DFT results

formula & case & functional & remark & leaving-group distance d(Ti–O_lg) at the attacked Ti [Å] & separation between the Ti under attack and the incoming molecule's F [Å] & distance between the attacking molecule's fluorine and the transferring hydrogen [Å] & distance between the leaving-group oxygen and the transferring hydrogen [Å] \\
\hline
amorphous SrTiO3 & reaction Ti-O + HF → Ti-F + H-O of one molecule with one Ti-O bond, at one 1.8 Å bond picked for a low transition state, with the attacked Ti bonded to 5 O, and the leaving O to 1 Ti and 3 Sr at angles of 100°, 100° and 106° to the bond, in the product & r²SCAN+rVV10 & a learned potential made the glass; other bonds change too; the molecule falls apart with no barrier; the attacked bond doesn't fully break & 1.99 & 2.29 & 3.19 & 0.97 \\